Simulation summary

| compound | space group | system | functional | remark | EA [eV] | expt. |
|---|---|---|---|---|---|---|
| Ge3Si | P3m1 | (11-20) surface, 12.0 Å film, hydrogen-capped | r²SCAN | - | 3.46 | - |
| Ag2BaHfO4 | C2/m | (010) surface, 6.8 Å thick film | GGA-PBEsol | - | 2.64 | - |
| CdI4Mg | - | 2D sheet | HSE06@PBE | - | 3.60 | - |
| CdHgS3Zn | Imm2 | (010) surface, 7.9 Å thick film | PBE0@PBE | - | 3.73 | - |
| AlInN2 | R3m | (11-20) surface, 9.9 Å thick film | LDA | - | 4.62 | - |
| As3Ga2In3Sb2 | R3m | (11-20) surface, 6.5 Å thick film | GGA-PBEsol | - | 4.61 | - |
| AsSbSe2Te | R3m | sheet, 3 layers | HSE06@PBE | doubtful | 4.71 | - |
| rock-salt PbSe | Fm-3m | (001) surface, 12.5 Å film | GGA-PBE | - | 3.49 | PbSe (Fm-3m): electron affinity 4.2 eV |
| AlGaIn2Sb4 | P3m1 | (11-20) surface, 11.2 Å thick film | LDA | - | 3.93 | - |
| Mg4S2SeTe | P3m1 | (11-20) surface, 8.4 Å thick film | GGA-PBEsol | - | 3.35 | - |
| CdSe (cadmium selenide) | - | (110)-oriented slab, ~9 Å thick, outermost Se replaced by S | PW91 | - | 4.36 | - |
| AlPN2 | - | sheet | GGA-PBEsol | - | 4.52 | - |
| Bi2S3 | R-3m | sheet, 1 layer | LDA | - | 5.61 | - |
| Sn2SSe | Pmn21 | (100) surface, 4.1 Å film | GGA-PBE | - | 4.03 | - |
| Hg6O7Si2 | - | point defect Zn_Hg (site 2 of 2) in a sheet, with 16.7% zinc | PBE+D3(BJ) | - | 3.49 | - |
| stishovite (silica) | P4_2/mnm | (110) surface, 11.9 Å thick film | GGA-PBEsol | - | 4.02 | SiO2 (amorphous): electron affinity 0.9 eV (300 K, approximate) |
| Br6MgSn | - | 2D sheet | LDA | - | 5.56 | - |
| zinc-blende gallium nitride | F-43m | (110) surface, 8.1 Å thick film | HSE06@PBE | - | 3.89 | GaN (wurtzite, P63mc): electron affinity 4.1 eV (298 K) |
| AlGaN2 | P3m1 | (11-20) surface, 6.3 Å thick film | HSE06@PBE | - | 3.20 | - |
| zinc-blende gallium phosphide | - | (110) surface, 7.7 Å thick film | rSCAN | - | 4.16 | electron affinity 3.45 eV (single crystal, (110) face, cleaved surface, approximate preliminary value, photoemission) |
| MgHf2O5 | Cmcm | (001) surface, 10.4 Å film | HSE06@PBE | - | 1.50 | - |
| hexagonal sodium bismuthide | P6_3/mmc | (0001) surface, 14.4 Å thick film | r²SCAN | - | 2.39 | - |
| α-sodium disulfide | P-62m | (10-10) surface, 11.0 Å thick film | GGA-PBEsol | - | 3.52 | - |
| MgO | P42/mnm | (100) surface, 5.6 Å film | r2SCAN+D4 | - | 1.57 | MgO (Fm-3m): electron affinity 1 eV |